Simulation summary

Formula  Case  Functional  Imaginary-mode wavenumber (magnitude) [1/cm]  W–H bond length (additional bond between the reactants) [Å]  Mayer bond order for the additional inter-reactant W-H bond  F–Si bond length (additional bond between the reactants) [Å]  Mayer bond order for the additional inter-reactant F-Si bond  Hirshfeld charge of the first reactant fragment [e]
gas-phase TS for WF6 + SiH(OSiH3)3 → W(Si(OSiH3)3)F5 + HF  singlet path; second reactant: a molecular model of a hydride; surface modeled: silica  ωB97X-D3(BJ)  1037  1.95  0.24  2.28  0.17  -0.10